Calculated properties

With harmonic transition-state theory on RPBE//rev-vdW-DF2, we obtain for the surface step CH$_{3}$C(O)$_{2}$CHC(CH$_{2}$)O* + O* → CH$_{3}$C(O)$_{2}$CHC(CH)O* + OH* on the (10$\bar{1}$5) face of ruthenium a log10 of the forward rate constant in s⁻¹ at 200 °C, per site at unit coverages of -7.4, a log10 of the forward rate constant in s⁻¹ at 300 °C, per site at unit coverages of -3.8, a log10 of the forward rate constant in s⁻¹ at 400 °C, per site at unit coverages of -1.3 and a common logarithm of the rate constant of the back reaction in s⁻¹ per site, at 300 °C and unit coverages of 1.0. Calculations on CH$_{3}$CCH* dissociation to CH$_{3}$CC* + H* at the (111) surface of molybdenum with harmonic transition-state theory on r2SCAN+rVV10//rev-vdW-DF2 (remark: the same calculation in rev-vdW-DF2 missed its lab check on barriers) yield a lg(k$_{fwd}$/s⁻¹) at 200 °C of 8.4, a lg(k$_{fwd}$/s⁻¹) at 300 °C of 9.3, a lg(k$_{fwd}$/s⁻¹) at 400 °C of 9.9, a common logarithm of the rate constant of the back reaction in s⁻¹ per site, at 300 °C and unit coverages of 4.6 and a log10 of the reactive sticking coefficient at 300 °C of 0.0. Calculations on the reaction Ir(acac)(CO)2* + H* → Ir(CO)2* + Hacac* on Ir(111) (Hacac: acetylacetone (enol), acac: acetylacetonate) with harmonic transition-state theory on RPBE//rev-vdW-DF2 (remark: the saddle is only one stage's, and another may be higher; DFT didn't follow the whole path; the saddle is mainly another motion than the bond's breaking) yield a log10 of the forward rate constant in s⁻¹ at 200 °C, per site at unit coverages of -7.5, a log10 of the forward rate constant in s⁻¹ at 300 °C, per site at unit coverages of -4.0, a log10 of the forward rate constant in s⁻¹ at 400 °C, per site at unit coverages of -1.5 and a common logarithm of the rate constant of the back reaction in s⁻¹ per site, at 300 °C and unit coverages of 2.5. With harmonic transition-state theory on optB88-vdW//rev-vdW-DF2, we obtain for N(CH$_{3}$)$_{2}$* dissociation to CH$_{3}$NCH$_{2}$* + H* at the (111) surface of rhodium (remark: the same calculation in rev-vdW-DF2 missed its lab check on barriers) a lg(k$_{fwd}$/s⁻¹) at 200 °C of 8.2, a lg(k$_{fwd}$/s⁻¹) at 300 °C of 9.1, a lg(k$_{fwd}$/s⁻¹) at 400 °C of 9.7 and a common logarithm of the rate constant of the back reaction in s⁻¹ per site, at 300 °C and unit coverages of 6.4.